HfO2: the (−111) surface of monoclinic HfO2 with 1 N and 3 H added, and 2 O removed, structure b3605b
functional: PBEsol
ΔE vs. initial structure: -2.17 eV

Si: silicon with 3 N added and 1 Si removed, in charge state +1, structure c9fbae
functional: PBEsol
ΔE vs. initial structure: -1.23 eV

TiN: the TiN(001) surface with 2 Al added and 1 N removed, structure c34d37
functional: PBEsol
ΔE vs. initial structure: 1.64 eV

MgO: MgO with 2 B, 1 C and 2 O added, and 2 Mg removed, structure 0e6e04
functional: PBEsol
ΔE vs. initial structure: -11.35 eV

BN: monolayer hexagonal BN with 1 C and 1 O added, and 3 B removed, structure 38be5b
functional: PBEsol
ΔE vs. initial structure: -9.69 eV

Al2O3: α-Al2O3 with 2 C, 1 O and 1 Si added, and 3 Al removed, in charge state +1, structure a51dac
functional: PBEsol
ΔE vs. initial structure: -8.75 eV

Ge: the Ge(001) surface with 3 P and 3 H added, structure b509d9
functional: PBEsol
ΔE vs. initial structure: 0.11 eV

C: diamond with 1 B and 1 S added, and 4 C removed, structure 6ceaf6
functional: PBEsol
ΔE vs. initial structure: -0.75 eV

AlN: AlN with 2 B and 1 Si added, and 2 Al removed, in charge state +2, structure 750cb8
functional: PBEsol
ΔE vs. initial structure: 0.71 eV

Ru: the Ru(0001) surface with 3 C and 1 O added, structure da8cc5
functional: PBEsol
ΔE vs. initial structure: -0.36 eV

GaN: GaN with 2 C added and 1 N removed, structure e9518c
functional: PBEsol
ΔE vs. initial structure: -0.09 eV

Cu: the Cu(111) surface with 3 O and 3 H added, structure b06fcf
functional: r²SCAN
ΔE vs. initial structure: -3.92 eV